Formula & Symmetry & Theory & Result \\
\hline
ZnSnTeO$_6$ & P$\bar{3}$1c, #163 & r²SCAN & ΔE$_f$ -1.40 eV per atom \\
BiAlS2 & P3m1 & r2SCAN+rVV10 & bare conduction-electron plasma energy E$_p$ 4.98 eV; smallest principal Drude plasma energy ħω_p 0.41 eV; energy of the lowest plasmon mode 1.68 eV; interband transition threshold 1.67 eV; spectral width of the transmission window above the plasmon 0.00 eV; fraction of incident sunlight absorbed by an opaque specimen 49 % \\